Calculated properties

tetragonal SrAcGaO$_4$ [I4mm] by r²SCAN → density 7.648 g/cm³, mean distance to the nearest neighbour 2.168 Å, lattice constant a 3.865 Å, lattice constant c 13.03 Å, mean distance from the Ga site to its 5 nearest neighbours 1.947 Å
tetragonal Ga$_4$C$_2$SSe [I$\bar{4}$] by HSE → calculated band gap 2.2 eV
monoclinic InCdAs$_2$ [P2/m] by HSE03 → density of states within about 0.2 eV of the Fermi level 0.351 states/eV per atom, mean Fermi velocity 7.513 10⁵ m/s
TiSi5C6 [P3m1] by HSE → lowest optical phonon at the zone centre (negative if imaginary) 84.20 cm⁻¹
rhombohedral BaZnCuSi [R3m] by MS-B86bl → energy of formation -0.2 eV/atom
rhombohedral ordered Zr$_{0.75}$Ti$_{0.25}$S$_2$ [R$\bar{3}$m] by r²SCAN+D3(BJ) → lowest optical phonon at the zone centre (negative if imaginary) 53.46 cm⁻¹
orthorhombic CuZn$_2$Ga [Pmm2] by HSE12s → calculated band gap 0.0 eV
orthorhombic LaCu$_4$In [Cmmm] by HSE03 (remark: without LO-TO splitting) → top optical phonon 211 cm-1
orthorhombic TiMo$_2$ [Cmmm] by GGA-PBEsol (remark: without LO-TO splitting) → top optical phonon 283 cm-1
tetragonal Al$_2$CS [P$\bar{4}$m2], shear strain of +2.25% between the [001] and [110] directions by HSE → calculated smallest direct gap 2.282 eV
tetragonal BaPdInZn$_2$ [I4mm] by GGA-PBEsol → density of states within about 0.2 eV of the Fermi level 0.571 states/eV per atom, shear modulus (Hill average) 11.80 GPa, Young's modulus (Hill average) 33.21 GPa, elastic constant C11 109.3 GPa, elastic constant C12 15.91 GPa, elastic constant C13 51.56 GPa
orthorhombic Li$_2$Al [Cmcm] by HSE → energy of formation -0.2 eV/atom
cubic YAg$_5$ [F$\bar{4}$3m] by BLYP → volume 21 Å³/atom
orthorhombic YSc$_2$InN$_4$ [Cmmm], (001)-plane biaxial strain: +1%, cell clamped out of plane by GGA-PBEsol → energy relative to the unstrained cell 3.242 meV/atom, mean in-plane stress, positive in tension 4.383 GPa
K2PdO2 [Immm] by PBEsol+DMFT → largest lasting moment of a d shell in the paramagnet 0.029 μB, largest instantaneous moment of a d shell 0.830 μB
monoclinic SnTa$_2$S$_4$Se$_2$ [C2/m] by rVV10 → energy of formation -0.8 eV/atom